Calculated properties

- PbTiO3/SrTi0.5Hf0.5O3 interface on SrTiO3(001): a dielectric-dependent hybrid with spin–orbit coupling valence band offset Ev(PbTiO3) − Ev(SrHf0.5Ti0.5O3) 1.44 eV, theoretical bandgap of PbTiO3 2.41 eV, theoretical bandgap of SrTi0.5Hf0.5O3 4.81 eV
- InP/Zn0.25Cd0.25Mg0.5Se interface on InP(110): HSE06 with spin–orbit coupling valence band offset Ev(InP) − Ev(Zn0.25Cd0.25Mg0.5Se) 0.818 eV, theoretical bandgap of InP 1.38 eV, theoretical bandgap of Zn0.25Cd0.25Mg0.5Se 2.56 eV